Simulation summary

formula	space group	theory	result
Ca₃Sn₂S₇	Pbam	r2SCAN	average Bader volume of Ca 14.0 Å3; average Bader volume of Sn 16.3 Å3; average Bader volume of S 28.3 Å3
K₂ZrBr₄Cl₂	C2/m	r2SCAN+rVV10	average Bader volume of K 22.6 Å3; average Bader volume of Zr 12.1 Å3; average Bader volume of Br 37.9 Å3; average Bader volume of Cl 32.1 Å3
PuOCl₂	Immm	r2SCAN+rVV10	average Bader volume of Pu 18.1 Å3; average Bader volume of O 16.7 Å3; average Bader volume of Cl 29.6 Å3
Sr₂Zn(BO₃)₂	C2/m	r2SCAN	average Bader volume of Sr 15.7 Å3; average Bader volume of Zn 8.8 Å3; average Bader volume of B 1.6 Å3; average Bader volume of O 13.7 Å3
Ba₂GdCl₇	P2₁/c	r2SCAN+rVV10	average Bader volume of Ba 25.7 Å3; average Bader volume of Gd 16.2 Å3; average Bader volume of Cl 29.9 Å3
Ti₂Fe₂CoIrAl₂	P4̄m2	r2SCAN	average Bader volume of Ti 8.8 Å3; average Bader volume of Fe 15.1 Å3; average Bader volume of Co 17.5 Å3; average Bader volume of Ir 24.2 Å3; average Bader volume of Al 5.5 Å3
Ti₃Pt₄Zn₂	C2/m	r2SCAN	average Bader volume of Ti 9.5 Å3; average Bader volume of Pt 21.4 Å3; average Bader volume of Zn 13.3 Å3
LaIrCuAl₅	Imm2	r2SCAN	average Bader volume of La 22.7 Å3; average Bader volume of Ir 38.5 Å3; average Bader volume of Cu 26.6 Å3; average Bader volume of Al 11.3 Å3